Computed values

Q: What does r²SCAN give for RbPO3 [P21/c]?
A: The shear modulus is 15 GPa and the Young's modulus (Y) is 38 GPa.